{"compound": "NbCd3", "space_group": "#221", "method": "HSE06", "formation energy from the elements [eV atom⁻¹]": 0.13}
{"compound": "SnSTe", "space_group": "#186", "method": "r2SCAN+rVV10", "formation energy from the elements [eV atom⁻¹]": -0.28}
{"compound": "Ta3Rh5", "space_group": "#65", "system": "(001) in-plane biaxial strain of +0.8%", "method": "HSE06", "computed band gap E_g [eV]": 0.00}
{"compound": "Be2SeTe", "space_group": "#115", "method": "r2SCAN", "mean electronic dielectric constant ε_∞": 6.285, "orientationally averaged refractive index in the long-wavelength limit": 2.507, "birefringence (n_e − n_o)": -0.002}
{"compound": "Hf2CS", "space_group": "#166", "method": "PBEsol", "lowest optical-branch frequency at the BZ center (negative for an imaginary mode) [cm^-1]": 136.3, "ρ_ab (phonon-limited, 300 K) [uOhm cm]": 21.59, "phonon-limited resistivity along the c axis at 300 K [uOhm cm]": 123.0, "total EPC strength λ": 0.385, "mean free path l_e of conduction electrons at 300 K [nm]": 8.075}
{"compound": "NbFePtPd", "space_group": "#119", "method": "LDA (VWN)", "magnetization M [μB/atom]": 0.46}
{"compound": "Y4SbAs3", "space_group": "#221", "method": "r2SCAN", "volume per atom [Å^3/atom]": 26.1}
{"compound": "Y2ScRh3Ni6", "space_group": "C2/m", "method": "GAM", "volume per atom [Å^3/atom]": 15.1}